We ran rev-vdW-DF2 on a neutral Sb-on-Te antisite (next to 3 Ga) in Ge2SbGaTe5 [P3m1] (36-atom cell) and found that its mean outward NN displacement Δr around the defect is 0.008 angstrom and its maximum atomic displacement in the host lattice is 0.114 angstrom.

We ran PBEsol+D3(BJ) on Pb substituting for Al in Ga3AlSb2As2 [P-4m2] (1 in 4) and found that its calculated ε(lowest unoccupied) − ε(highest occupied) is 0.000 eV.